DFT results

When Si on Hf's site next to Ti on Hf's site in HfSiO4 in I41/amd (charge -1, spin 1/2, about Cs symmetry, nucleus: Si with 4 O at 1.62 to 1.63 Å, 3.41 Å from the atom with the most spin) is calculated with HSE06, the net spin on the atom (in its Voronoi cell) is 0.002 electrons, the net s spin on the atom (in its PAW sphere) is 0.001 electrons and the net p spin on the atom (in its PAW sphere) is 0.001 electrons.
When F on O's site next to Hf on Zr's site in monoclinic ZrO2 in P21/c (charge 0, spin 1/2, on the O site with 3 Zr at a mean 2.09 Å, about C1 symmetry, nucleus: Zr with 6 O at 2.12 to 2.26 Å and 1 F at 2.23 Å, with the most spin) is calculated with PBEsol on HSE06 geometries, the net spin on the atom (in its Voronoi cell) is 0.275 electrons.
When the Hg_Si defect in zinc-blende SiGe (an ordered alloy, charge +1, spin 3/2, about Td symmetry, nucleus: Ge with 4 Si at 2.40 Å, 6.08 Å from the atom with the most spin, mean of 12 alike) is calculated with r²SCAN on HSE06 geometries (remark: the ground state is unsure; probably depends on the cell's size; sensitive to the k-mesh), the net spin on the atom (in its Voronoi cell) is 0.033 electrons.
We ran DD-PBE0 on HSE06 geometries on the W_Hf defect in HfZrO4 (HZO) in Pc, no. 7 (polar orthorhombic phase, Hf and Zr in alternate (001) planes, charge 0, spin 1, about C1 symmetry, nucleus: W with 7 O at 2.03 to 2.26 Å, part of the defect and with the most spin) and found that its net spin on the atom (in its Voronoi cell) is 1.503 electrons.
We ran r²SCAN on HSE06 geometries on Au on Si's site in 4H-SiC in P63mc (4H polytype, charge -1, spin 1, on the hexagonal site of Si, about Cs symmetry, nucleus: Au with 4 C at 2.13 to 2.14 Å, part of the defect and with the most spin) (remark: the ground state is unsure) and found that its net spin on the atom (in its Voronoi cell) is 0.441 electrons.
When the (Sc_Hf + Sc_Hf) complex in monoclinic hafnia (charge -1, spin 1/2, about C1 symmetry, nucleus: Sc with 7 O at 2.06 to 2.33 Å, part of the defect, 2.17 Å from the atom with the most spin) is calculated with DD-PBE0 on HSE06 geometries (remark: this charge is never the stable one), the net spin on the atom (in its Voronoi cell) is -0.009 electrons.
When Si on Y's site next to a vacancy of O in cubic Y2O3 in Ia-3 (charge 0, spin 1/2, on the Y site with 6 O at a mean 2.28 Å, about C1 symmetry, nucleus: Y with 5 O at 2.14 to 2.36 Å, 3.83 Å from the atom with the most spin) is calculated with r²SCAN on HSE06 geometries (remark: this charge is never the stable one), the net spin on the atom (in its Voronoi cell) is 0.044 electrons.
We ran HSE06 on the Cd_Ge defect in germanium-I (at the measured lattice, charge -1, spin 1/2, about Cs symmetry, nucleus: Cd with 4 Ge at 2.51 to 2.58 Å, part of the defect, 2.58 Å from the atom with the most spin) (remark: probably depends on the cell's size; sensitive to the k-mesh) and found that its net spin on the atom (in its Voronoi cell) is 0.085 electrons, its net s spin on the atom (in its PAW sphere) is -0.002 electrons, its net p spin on the atom (in its PAW sphere) is 0.048 electrons, its net d spin on the atom (in its PAW sphere) is 0.011 electrons and its net f spin on the atom (in its PAW sphere) is 0.001 electrons.
We ran HSE06 on the Ag_In defect in c-indium(III) oxide (charge -1, spin 1/2, on the In site with 6 O at a mean 2.19 Å, about C2 symmetry, nucleus: In with 6 O at 2.14 to 2.24 Å, 3.77 Å from the atom with the most spin, mean of 2 alike) and found that its net spin on the atom (in its Voronoi cell) is 0.000 electrons, its net s spin on the atom (in its PAW sphere) is -0.001 electrons and its net d spin on the atom (in its PAW sphere) is 0.001 electrons.
We ran r²SCAN on HSE06 geometries on the (Sn_Ga + O_As) complex in zinc-blende gallium(III) arsenide in F-43m, no. 216 (charge +1, spin 1/2, about C3v symmetry, nucleus: Sn with 3 As at 2.61 Å and 1 O at 2.97 Å, part of the defect and with the most spin) (remark: this charge is never the stable one) and found that its net spin on the atom (in its Voronoi cell) is 0.374 electrons.
When Se on Si's site next to Sn on Si's site in diamond cubic Si in Fd-3m (charge +1, spin 1/2, about C3v symmetry, nucleus: Si with 3 Si at 2.34 Å and 1 Se at 2.51 Å, with the most spin, mean of 3 alike) is calculated with r²SCAN on HSE06 geometries (remark: probably depends on the cell's size), the net spin on the atom (in its Voronoi cell) is 0.128 electrons.
We ran r²SCAN on HSE06 geometries on Ir on Ti's site in rutile TiO2 in P42/mnm (charge 0, spin 1/2, about C2h symmetry, nucleus: Ir with 6 O at 1.96 to 2.02 Å, part of the defect and with the most spin) and found that its net spin on the atom (in its Voronoi cell) is 0.602 electrons.
We ran r²SCAN on HSE06 geometries on the (Sn_C + O_C) complex in cubic diamond (carbon) (charge +1, spin 1/2, about Cs symmetry, nucleus: C with 4 C at 1.53 to 1.55 Å, 2.35 Å from the atom with the most spin) and found that its net spin on the atom (in its Voronoi cell) is 0.024 electrons.
When Hf on Al's site next to Mg on Al's site in wurtzite AlN in P63mc (charge +1, spin 1/2, about Cs symmetry, nucleus: Hf with 5 N at 2.01 to 2.92 Å, part of the defect, 5.03 Å from the atom with the most spin) is calculated with DD-PBE0 on HSE06 geometries, the net spin on the atom (in its Voronoi cell) is 0.002 electrons.
We ran HSE06 on the Mo_Ga defect in hexagonal gallium(III) nitride (charge +2, spin 1/2, about Cs symmetry, nucleus: Mo with 4 N at 1.90 to 1.93 Å, part of the defect and with the most spin) and found that its net spin on the atom (in its Voronoi cell) is 0.756 electrons, its net s spin on the atom (in its PAW sphere) is 0.004 electrons, its net p spin on the atom (in its PAW sphere) is -0.003 electrons and its net d spin on the atom (in its PAW sphere) is 0.696 electrons.
We ran HSE06 on the Ru_Ga defect in zinc-blende gallium(III) phosphide in F-43m, no. 216 (charge -1, spin 1, about C3v symmetry, nucleus: Ru with 4 P at 2.27 to 2.32 Å, part of the defect and with the most spin) (remark: the ground state is unsure) and found that its net spin on the atom (in its Voronoi cell) is 1.142 electrons, its net s spin on the atom (in its PAW sphere) is 0.004 electrons, its net p spin on the atom (in its PAW sphere) is 0.046 electrons, its net d spin on the atom (in its PAW sphere) is 0.873 electrons and its net f spin on the atom (in its PAW sphere) is -0.001 electrons.
We ran r²SCAN on HSE06 geometries on the (La_Zr + F_O) complex in ZrSiO4 (zirconium orthosilicate) in I41/amd, no. 141 (charge +1, spin 1/2, about C1 symmetry, nucleus: Si with 4 O at 1.60 to 1.65 Å, 1.65 Å from the atom with the most spin) (remark: the defect's images may have set the spin's place) and found that its net spin on the atom (in its Voronoi cell) is -0.009 electrons.
We ran DD-PBE0 on HSE06 geometries on the (N_O + N_O) complex in rutile stannic oxide (charge +1, spin 1/2, about C1 symmetry, nucleus: Sn with 5 O at 2.05 to 2.07 Å and 1 N at 2.23 Å, 3.24 Å from the atom with the most spin) (remark: this charge is never the stable one) and found that its net spin on the atom (in its Voronoi cell) is 0.028 electrons.